{"formula": "monoclinic HfO2", "sg": "P21/c", "case": "S on O's site next to Sr on Hf's site", "xc": "DFT-HSE06", "metastable (+3/+2) defect level above the top of the valence band [eV]": 1.01, "metastable (+3/+2) defect level below the bottom of the conduction band [eV]": 4.68, "metastable (+2/+1) defect level above the top of the valence band [eV]": 2.56, "metastable (+2/+1) defect level below the bottom of the conduction band [eV]": 3.13, "metastable (+1/0) defect level above the top of the valence band [eV]": 1.62, "metastable (+1/0) defect level below the bottom of the conduction band [eV]": 4.06}
{"formula": "Au(SeO3)Cl", "sg": "P-1", "case": "Li interstitial", "xc": "DFT-HSE06", "remark": "further charges may be stable", "(+1/0) defect level above the top of the valence band [eV]": 2.18, "(+1/0) defect level below the bottom of the conduction band [eV]": 0.57}
{"formula": "Cu2In2Te3S", "sg": "C2", "case": "neutral S vacancy, μ_S at the S-rich limit", "xc": "r2SCAN+rVV10", "E_f [eV]": 2.5}
{"formula": "Ba2Bi2O5", "sg": "P21/c", "case": "O vacancy, Wyckoff position 4e at (0.31, 0.73, 0.96)", "xc": "DD-RSH-CAM", "remark": "further charges may be stable", "(+2/0) defect level above the top of the valence band [eV]": 2.52, "(+2/0) defect level below the bottom of the conduction band [eV]": 1.31}
{"formula": "Mg3Fe2O7", "sg": "Cmc21", "case": "(100) surface plane, top layer O, then Fe, O and Mg, from the bulk band edges", "xc": "r2SCAN+U", "E_vac − E_CBM [eV]": 6.2}
{"formula": "β-RuP4", "sg": "P-1", "case": "Ru vacancy, site 2i at 0.06 0.63 0.33", "xc": "DFT-HSE06", "remark": "further charges may be stable", "(-1/-2) defect level above the top of the valence band [eV]": 1.11, "(-1/-2) defect level below the bottom of the conduction band [eV]": 0.81}
{"formula": "Rb3Tl2I5", "sg": "C2/m", "case": "Tl self-interstitial, growth conditions giving the lowest defect formation energy", "xc": "r2SCAN+rVV10 with HSE06 band edges", "formation energy in the +1 charge state with the Fermi level at the valence band maximum [eV]": -0.92, "formation energy in the 0 charge state with the Fermi level at the valence band maximum [eV]": 1.60, "formation energy in the -1 charge state with the Fermi level at the valence band maximum [eV]": 4.77}
{"formula": "beta-SrGe(PO4)2", "case": "(11-2) surface plane, top layer O, then O and 2 O", "xc": "DFT-r2SCAN", "energy of occupied surface states above the valence band maximum [eV]": 0.56, "depth of empty surface states below the conduction band minimum [eV]": 0.29, "mean tensile surface stress (τ11 + τ22)/2 [N/m]": 1.5}
{"formula": "Ti3Sn7O20", "sg": "Cmmm", "case": "Ti-on-Sn antisite, 2c position, (x, y, z) = (0.5, 0, 0.5), growth chemical potentials minimizing the defect's E_form", "xc": "r2SCAN with HSE06 band edges", "defect formation enthalpy with the Fermi energy at midgap [eV]": 0.03}
{"formula": "HoHg3", "sg": "P63/mmc", "case": "(10-11) surface, ending in 2 Hg over HoHg", "xc": "DFT-r2SCAN", "work function [eV]": 4.1}
{"formula": "B-type scandium oxide", "sg": "C2/m", "case": "Mn on the Sc site, 4i Wyckoff site with reduced coordinates (0.47, 0, 0.18)", "xc": "r2SCAN with HSE06 band edges", "remark": "further charges may be stable", "(+1/0) defect level above the top of the valence band [eV]": 2.53, "(+1/0) defect level below the bottom of the conduction band [eV]": 2.70, "(0/-1) defect level above the top of the valence band [eV]": 3.21, "(0/-1) defect level below the bottom of the conduction band [eV]": 2.02}
{"formula": "forsterite (magnesium orthosilicate)", "sg": "Pnma", "case": "neutral Mg vacancy, under Mg-rich growth conditions, 4a site at x = 0, y = 0, z = 0", "xc": "DFT-r2SCAN", "E_f [eV]": 9.5}
{"formula": "CuZn2GaTe4", "sg": "I-42m", "case": "(110) surface, ending in CuGaTe2 over Zn2Te2, from the bulk band edges", "xc": "r2SCAN+rVV10", "ionisation energy [eV]": 5.0}
{"formula": "La2RhCuZn4", "sg": "Amm2", "case": "(010) surface plane, top layer La2RhCuZn4, then La2RhCuZn4", "xc": "DFT-r2SCAN", "mean tensile surface stress (τ11 + τ22)/2 [N/m]": 1.1}
{"formula": "Ga4SnSb2Se", "sg": "I-42m", "case": "H interstitial, growth conditions giving the lowest defect formation energy", "xc": "r2SCAN+rVV10 with HSE06 band edges", "remark": "further charges may be stable", "formation energy in the +1 charge state with the Fermi level at the valence band maximum [eV]": 1.16, "formation energy in the -1 charge state with the Fermi level at the valence band maximum [eV]": 2.37}
{"formula": "half-Heusler lithium zinc nitride", "case": "(110) surface plane, top layer LiZnN, then LiZnN, from the bulk band edges", "xc": "DFT-r2SCAN", "E_vac − E_CBM [eV]": 2.8}